DFT results

crystal, symmetry, system, theory, result
Mo4S7Se, No. 6, +1.5% [010] uniaxial strain, GLLB-SC, computed energy gap 1.2 eV
AlB3N4, No. 25, under an applied pressure of 0.5 GPa, PBE+D3(BJ), V/N 10 Å^3/atom
ilmenite-type potassium metaantimonate, -, -, r²SCAN, electron effective mass 0.45 m0
MnFeCo3Ni3, No. 115, under an applied pressure of 12 GPa, GGA-PBEsol, net spin moment 1.3 μB/atom
Hg2Zn2SeSTe2, No. 156, +3% [0001] uniaxial strain, CHGNet 0.3.0 (machine-learned potential), strain energy 2.490 meV/atom; tension-positive uniaxial stress 0.915 GPa
Sc3In2N5, R-3m, -, MACE-MPA-0 (machine-learned potential), V/N 12 Å^3/atom
SnGe2Sb2Se6, No. 160, -, rev-vdW-DF2, V/N 26 Å^3/atom
CdZnCl2Br2, Cm, +2% biaxial strain in the (100) plane, PET-MAD-S 1.6+D3(BJ) (machine-learned potential), V/N 26 Å^3/atom